{"compound": "NbCuAg intermetallic", "space_group": "P6₃/mmc", "method": "WC", "remark": "doubtful: it includes the strain energy of another functional's geometry", "energy of mixing from NbCu2 and NbAg2 in the P6/mmm structure [meV/atom]": 28.71}